Calculated properties

When trigonal ordered Sn0.25Si0.5Ge0.25 (P3m1) is calculated with GFN1-xTB (tight binding), the mixing energy relative to SnSi3 and SnGe3 in the P3m1 structure is -27.62 meV per atom.